Calculated properties

SnPbC$_2$Si$_8$ (P1)
functional: r2SCAN meta-GGA
density: 4.338 g/cm3
mean nearest-neighbour distance: 2.125 Å
length of lattice vector a: 6.526 Å
b-axis lattice constant: 6.551 Å
length of lattice vector c: 6.565 Å
average distance between C and its 4 nearest neighbours: 2.057 Å

Cd$_2$In$_2$O$_5$ (R3m)
functional: MACE-MPA-0 (machine-learned potential)
cell volume per atom: 15 A^3/atom

Cs$_2$MgPbSe$_4$ (I$\bar{4}$2m)
functional: DFT (PBEsol)
remark: doubtful
average electron effective mass: 0.86 m0

Be$_3$Zn$_2$Se$_2$Te$_3$ (R3m)
functional: DFT (PBEsol)
remark: without LO-TO splitting
highest optical phonon frequency at Γ: 526 cm^-1

HfNb$_3$C$_4$ (Cmmm)
functional: PET-OMat-S (machine-learned potential)
ΔH$_f$: -0.7 eV/atom

B$_4$N$_3$P (Cm), -1% (001) biaxial strain
functional: r2SCAN meta-GGA
distance from nitrogen to the furthest atom in its first coordination sphere: 1.703 Å
strain perpendicular to the (001) plane: 0.390 %

WTaNbRu$_3$ (P4mm)
functional: PBEsol+SOC
remark: doubtful: it includes the strain energy of another functional's geometry
ΔH$_f$: -0.1 eV/atom

ZrSe$_3$ (P2$_1$/m)
functional: r2SCAN+D3(BJ)
shortest Se nearest-neighbour distance: 2.345 Å
distance from selenium to the furthest atom in its first coordination sphere: 2.884 Å

ordered AlAs$_{0.5}$Sb$_{0.5}$ (R3m), +2% strain applied along the [0001] axis
functional: DFT-LDA
calculated VBM–CBM gap: 0.3 eV

BaPdZnIn (R3m)
functional: r2SCAN meta-GGA
remark: without LO-TO splitting
highest optical phonon frequency at Γ: 178 cm^-1

wurtzite ZnTe (P6$_3$mc), +1.5% strain applied along the [0001] axis
functional: DFT (PBEsol)
strain energy: 1.361 meV atom⁻¹
σ (uniaxial, tension positive): 1.305 GPa

PtCoNi$_2$Ge$_2$ (P4mm)
functional: DFT (PBEsol)
DOS within ~0.4 eV of E$_F$: 0.802 states/eV per atom
highest zone-center phonon frequency of the computed cell: 345.0 cm^-1
enthalpy of mixing ΔH$_{mix}$ from the P4mm end members PtNi$_3$Ge$_2$ and PtCo$_3$Ge$_2$: 6.047 meV atom⁻¹

MnP-type PtGe (Pnma), +0.75% (100) biaxial strain
functional: SevenNet-0 (machine-learned potential)
lowest Γ-point phonon frequency excluding acoustic modes (imaginary reported as negative): 13.07 cm^-1

CuZn$_2$WAs$_4$ (I$\bar{4}$2m)
functional: MACE-MPA-0 (machine-learned potential)
lowest Γ-point phonon frequency excluding acoustic modes (imaginary reported as negative): 43.94 cm^-1

Ta8Al (I4/mmm), +1% biaxial strain in the (001) plane, other dimensions held
functional: DFT-LDA
DOS within ~0.2 eV of E$_F$: 1.091 states/eV per atom

ZrNbV$_4$ (F$\bar{4}$3m), -0.5% strain applied along the [111] axis
functional: DFT (PBEsol)
cell volume per atom: 15 A^3/atom

Gd$_3$GaC (Pm$\bar{3}$m)
functional: PBEsol+SOC
calculated VBM–CBM gap: 0.0 eV

Sr$_4$GeS$_5$ (I4/mmm)
functional: r2SCAN meta-GGA
ΔH$_f$: -2.0 eV/atom

In$_7$NP$_6$ (R3m)
functional: SevenNet-l3i5 (machine-learned potential)
stiffness matrix element C44: 30.39 GPa
ν$_H$: 0.276
Vickers hardness (empirical model): 5.005 GPa
speed of sound (longitudinal, polycrystalline): 4.713 km/s
v$_t$ (polycrystal): 2.623 km/s
Debye temperature from elastic constants: 298.6 K

LaZnSn2 (P4/nmm), on the lattice of YZnSn2
functional: DFT (PBEsol)
DOS within ~0.2 eV of E$_F$: 0.401 states/eV per atom

Ti4Cu3Hg (I4/mmm)
functional: r2SCAN meta-GGA
cell volume per atom: 15 A^3/atom

GaAl$_2$N$_3$ (P6$_3$mc), +0.5% (0001) biaxial strain
functional: DFT (PBEsol)
lowest Γ-point phonon frequency excluding acoustic modes (imaginary reported as negative): 88.31 cm^-1
average lattice thermal conductivity at 300 K: 143.5 W m⁻¹ K⁻¹
basal-plane (⊥ c) lattice thermal conductivity at T = 300 K: 173.1 W m⁻¹ K⁻¹
c-axis lattice thermal conductivity at 300 K: 84.33 W m⁻¹ K⁻¹
lattice thermal conductivity (κ$_{xx}$ + κ$_{yy}$ + κ$_{zz}$)/3 at 300 K with one isotope per element: 150.1 W m⁻¹ K⁻¹

Ca3La2 (R-3m), at 2 GPa
functional: DFT (PBEsol)
lowest Γ-point phonon frequency excluding acoustic modes (imaginary reported as negative): 32.90 cm^-1

CsCdYF6 (P312)
functional: r2SCAN+D3(BJ)-ATM+SOC
remark: doubtful
hole effective mass m$_h$* harmonically averaged over directions: 5.970 m0

Y$_3$AlSb$_4$ (R3m)
functional: r2SCAN meta-GGA
density: 4.212 g/cm3
mean nearest-neighbour distance: 2.874 Å
length of lattice vector a: 4.682 Å
length of lattice vector c: 48.64 Å
Sb-site bond distance averaged over the first neighbor shell: 2.923 Å

V$_4$Cu$_2$CN (P$\bar{3}$m1)
functional: r2SCAN+SOC
DOS within ~0.2 eV of E$_F$: 0.756 states/eV per atom

MgLa$_2$ (P4/mmm)
functional: optB86b-vdW
DOS within ~0.4 eV of E$_F$: 1.298 states/eV per atom

TiZrSnS$_2$Se$_4$ (Cm)
functional: r2SCAN+D3(BJ)
average distance between Sn and its 6 nearest neighbours: 2.634 Å
average distance between Zr and its 6 nearest neighbours: 2.623 Å

Zn$_7$P (Fm$\bar{3}$m)
functional: BLYP
calculated VBM–CBM gap: 0.0 eV

C4HfNbW2 (Pmm2)
functional: r2SCAN meta-GGA
DOS within ~0.2 eV of E$_F$: 0.373 states/eV per atom

CsNbCl6 (R-3m)
functional: HSE06 hybrid DFT
ΔH$_f$: -1.6 eV/atom

RbTaO3 (Pm-3m)
functional: HSE06 hybrid DFT
calculated VBM–CBM gap: 3.4 eV